Calculated properties

PBEsol ΔSCF on r2SCAN+rVV10 geometries run on bare α-Al2O3(0001), surface Al atom (bonded to 3 O, and to O of the adsorbate; 0.3 Å above the adsorbate-free surface's top heavy atom; one of 3 alike) beside intact adsorbed Ti(OiPr)4, coverage 0.73 per nm² (remark: its lab check passed, but had no case like this) finished: core-level Al 2p3/2 binding-energy shift (relative to the substrate's own line) = -0.20 eV